Computed values

1. ScAl7N8 (Cm), Sr on Sc's site, an ordered alloy: DD-RSH-CAM (remark: this charge state isn't settled) nearest-neighbour Sr–N distance, charge state +2 2.28 Å, distance of the Sr atom from the lattice site, charge +2 0.09 Å, nearest-neighbour Sr–N distance, charge state +1 2.25 Å, distance of the Sr atom from the lattice site, charge +1 0.15 Å, nearest-neighbour Sr–N distance, charge state 0 2.26 Å, distance of the Sr atom from the lattice site, charge 0 0.16 Å